CoInAgCu2 in No. 63 | PBEsol (remark: doubtful: the cell and its end members may not have kept one structure) | energy of mixing ΔE_mix (reference states: CoAg2Cu2 and CoIn2Cu2, both in space group I4/mmm) -49.76 meV atom⁻¹
Ba2CuAg3O4 in No. 12 | r2SCAN | atomic volume 18.0 Å^3/atom